At the DD-PBE0 on HSE06 geometries level, Al substituting for Hf paired with a H interstitial (Al$_{Hf}$–H$_{i}$) in hafnium zirconium oxide HfZrO$_4$ (Pc, #7) (polar orthorhombic phase, Hf and Zr in alternate (001) planes, charge -1, spin 1/2, about C1 symmetry, nucleus: Zr with 7 O at 2.07 to 2.25 Å, 3.54 Å from the atom with the most spin) (remark: hardly checked against measurements for such a metal; this charge is never the stable one; much of the isotropic part may be the PAW potential's error; the isotropic part is numerically unsure by about 3 MHz; the orbital term is left out, and may be large; the isotropic part lacks core polarization) shows a ⁹¹Zr isotropic hyperfine coupling constant of -15.4 MHz.

At the RPBE//rev-vdW-DF2 level, SiH3SiHSiH3 adsorbed on Ru/Si-terminated CsCl-type RuSi(110) precovered with 6.2 CO per nm² (0.97 nm² cell) (remark: the same calculation in rev-vdW-DF2 missed its lab check on clean surfaces; an adsorbed state may be short-lived) shows a ΔE$_f$ [SiH$_4$(g)/H$_2$(g) reference] of 0.68 eV.

According to DFT-r2SCAN, the 81 O atoms in amorphous ternary oxide containing indium and zinc in a mole ratio of 1 to 3 (defect-free, quenched sample 5) (remark: such values missed their lab check; a learned potential made the glass) has a site-averaged absolute value of C_Q for ¹⁷O (all O sites) of 2.38 MHz, a site-averaged magnitude of the ¹⁷O NMR quadrupolar coupling C_Q (9 sites with 3 metal atoms in the first coordination shell) of 3.91 MHz, a site-averaged magnitude of the ¹⁷O NMR quadrupolar coupling C_Q (68 sites with 4 metal atoms in the first coordination shell) of 2.18 MHz and a site-averaged magnitude of the ¹⁷O NMR quadrupolar coupling C_Q (4 sites with 5 metal atoms in the first coordination shell) of 2.17 MHz.

At the DFT-r2SCAN level, He trapped at a vacancy of Ir in IrSi (Pnma) (He next to 6 Si and 4 Ir) (remark: not checked against measurements) shows an interstitial He–vacancy binding energy without zero-point correction (positive = attractive) of 1.91 eV and an E$_{bind}$(He_i–vacancy) incl. ZPE (attraction positive) of 1.95 eV.

According to DFT-r2SCAN, a Ga atom (bonded to 5 O at 1.84 to 2.30 Å) in amorphous ternary oxide containing gallium and zinc in a mole ratio of 2 to 1 (defect-free, quenched sample 8) (remark: such values missed their lab check; a learned potential made the glass) has a nuclear quadrupole coupling constant C_Q of ⁷¹Ga of -14.6 MHz and a η (EFG) of 0.69.

At the BEEF-vdW on rev-vdW-DF2 geometries level, an ordered monolayer of the phosphonic acid C11H26NO3P (R-PO(OH)2 → RPO3H* + H*, R = 11-aminoundecyl, H* on a surface anion) on bare rutile SnO2(110) (3.11 molecules per nm², 2 per cell) (remark: not checked against measurements; sensitive to the slab's thickness; a proton has passed between the heads, so the equation gives their average form) shows a monolayer formation energy per molecule from the uncoated substrate and the vapor (negative values favorable) of -3.46 eV.

According to DFT-HSE06, Ga-doped wurtzite ZnO with Ga on 12.5% of cation sites and charge-compensating vacancies on 6.25% of cation sites (stress-free, one quasi-random Zn39Ga6O48 cell) (remark: this method missed its lab check) has a calculated energy band gap (counting any defect levels) of 2.46 eV.

According to r²SCAN ΔSCF on r²SCAN+rVV10 geometries, a C atom (in a molecule with no bond to the surface; bonded to 2 O and C) of intact adsorbed EtCOOH on β-Si$_3$N$_4$(0001) termination carrying 6.0 NH$_2$ + 6.0 NH per nm² (coverage 0.67 per nm²) (remark: its lab check passed, but had no case like this; less sure, as electrons probably drifted into a level that the hole pulls down) has a C 1s binding energy (referenced to the vacuum level of the adsorbate-free surface, calibrated to one measured line) of 292.69 eV.